Simulation summary

- Al2Sc3N5 (No. 12): revPBE calculated lowest direct bandgap 1.554 eV
- gallium mononitride: B3LYP calculated lowest direct bandgap 3.642 eV [experiment: band gap = 3.42 eV (direct)]